When MoNbN2 in P-3m1, #164 (+1% isotropic strain within the (11-20) plane) is calculated with PBEsol, the strain normal to the (11-20) plane is -0.731 %.
We ran PBEsol on ordered Ga0.25Al0.75As in P-3m1, #164 (-2.4% isotropic strain within the (11-20) plane) and found that its strain normal to the (11-20) plane is 2.660 %.
We ran PBEsol on Zr2TlC in P63/mmc (-1.5% biaxial strain in the (11-20) plane) and found that its strain normal to the (11-20) plane is 0.814 %.
When Sc2In in P63/mmc (-0.5% biaxial strain in the (11-20) plane) is calculated with PBEsol, the strain normal to the (11-20) plane is 0.353 %.
When NiRu3Y2 in R-3m, #166 (+3% isotropic strain within the (11-20) plane) is calculated with PBEsol, the strain normal to the (11-20) plane is -3.111 %.
When ordered Ga0.5Al0.5N in P3m1, #156 (+1.5% isotropic strain within the (11-20) plane) is calculated with PBE, the strain normal to the (11-20) plane is -0.812 %.
We ran PBE on hexagonal NiMg2 (-1.2% isotropic strain within the (11-20) plane) and found that its strain normal to the (11-20) plane is 0.872 %.
When 2H-CuInO2 in P63/mmc (-0.8% biaxial strain in the (11-20) plane) is calculated with PBE, the strain normal to the (11-20) plane is 0.816 %.
We ran r2SCAN on Sn2CuCo in P-3m1, #164 (-1.5% isotropic strain within the (11-20) plane) and found that its strain normal to the (11-20) plane is 1.633 %.
When ordered Ga1.5Al0.5NP in P3m1, #156 (-2% isotropic strain within the (11-20) plane) is calculated with PBEsol, the strain normal to the (11-20) plane is 1.697 %.
When LaFeNi4 in P-6m2 (-1.2% biaxial strain in the (11-20) plane) is calculated with PBEsol, the strain normal to the (11-20) plane is 1.254 %.
We ran PBEsol on ordered In0.5Ga0.5P0.5As0.5 in P3m1, #156 (+0.5% isotropic strain within the (11-20) plane) and found that its strain normal to the (11-20) plane is -0.327 %.
When CuRb5Se3 in P-62m, #189 (+1% isotropic strain within the (11-20) plane) is calculated with PBE, the strain normal to the (11-20) plane is -0.796 %.
We ran PBE on wurtzite InSb (+0.5% isotropic strain within the (11-20) plane) and found that its strain normal to the (11-20) plane is -0.373 %.
When InGaAlP3 in P3m1 (+1.5% biaxial strain in the (11-20) plane) is calculated with PBEsol, the strain normal to the (11-20) plane is -0.909 %.
When Ni5Te8 in P-3m1 (+0.8% biaxial strain in the (11-20) plane) is calculated with PBE, the strain normal to the (11-20) plane is -0.592 %.